DFT results

Crystal	Space group	System	Method	Remark	DOS within ~0.2 eV of E_F [states/eV per atom]
tetragonal ZrZnO2Se	P4/mmm	lattice fixed to that of CdZrO2Se	DFT (LDA)	-	0.268
rocksalt zinc monosulfide	Fm-3m	-	PBE+SOC	doubtful	0.114